DFT results

Ni(NO3)2·2H2O [P21/c] / r²SCAN+U+rVV10 / conduction-band effective mass: 6.50 mₑ